Q: What does TASK give for a Si vacancy near the SiO2-covered polar faces of 4H-SiC (0.7 Å inside 4H-SiC from interface 1, SiO2/4H-SiC on the (0001) Si face) (remark: one site in one model; one charge is only metastable; the same calculation in HSE06 missed its lab check)?
A: The transition level above valence band of 4H-SiC (-3/-4) is 3.09 eV.